Mg4Ag5Sn (space group P4/mmm), (110) surface, 4.8 Å film / HSE06 hybrid DFT / theoretical bandgap energy: 0.00 eV
CuYOSe (space group P4/nmm, no. 129), (100) slab, 5.8 Å thick layer / HSE06 hybrid DFT / theoretical bandgap energy: 1.22 eV [experimental value: bulk CuYOSe (tetragonal, P4/nmm): optical gap 2.58 eV (powder, direct, diffuse reflection)]
Sb2OS2 (space group Cmc21, no. 36), (100) slab, 5.8 Å thick layer / HISS+SOC (remark: doubtful: the cells may differ in a second way, such as a distortion that only some of them made, so their differences needn't come from the stated change) / theoretical bandgap energy: 1.80 eV
HgAg2Br4 (space group I-42m, no. 121) / HISS / theoretical bandgap energy: 2.81 eV
Hf4Ni3Cu (space group Pm) / r2SCAN+rVV10 / theoretical bandgap energy: 0.00 eV
inverse Heusler CoMn2Sb, (110) slab, 6.3 Å thick layer / HSE03 / theoretical bandgap energy: 0.00 eV
Pd2AsTe (space group P21/c, no. 14), (010) slab, 16.1 Å thick layer / HSE06 hybrid DFT / theoretical bandgap energy: 0.00 eV
TlNO2 (space group P3121, no. 152), (10-10) slab, 11.1 Å thick layer / r2SCAN meta-GGA / theoretical bandgap energy: 1.92 eV
Hg2Zn2SeTe3 (space group Cm, no. 8) / HSE06 hybrid DFT / theoretical bandgap energy: 0.40 eV
Ni2ScLaSi2 (space group P-3m1, no. 164), (11-20) slab, 6.2 Å thick layer / HSE06 hybrid DFT / theoretical bandgap energy: 0.00 eV
Ni5Si2 (space group Cccm, no. 66), (010) slab, 11.0 Å thick layer / DFT (PBEsol) / theoretical bandgap energy: 0.00 eV
ScTe4 (space group P4/mcc, no. 124), (100) slab, 12.6 Å thick layer / DFT (PBEsol) / theoretical bandgap energy: 0.25 eV
Al5Ag4 (space group P-1, no. 2), (100) slab, 16.1 Å thick layer / r2SCAN meta-GGA / theoretical bandgap energy: 0.00 eV
InAg2Mg2, slab cut parallel to the (100) plane, with a thickness of about 8 Å, orientation given in the ordered crystal's own axes / HISS / theoretical bandgap energy: 0.00 eV
bct Sn (space group I4/mmm, no. 139), (101) slab, 12.8 Å thick layer / r2SCAN meta-GGA / theoretical bandgap energy: 0.00 eV [experimental value: bulk Sn (α, Fd-3m): band gap 0.0 eV (300 K)]
CuNiCoTi, slab cut parallel to the (110) plane, ≈8-Å-thick layer / PBEsol+DMFT / theoretical bandgap energy: 0.00 eV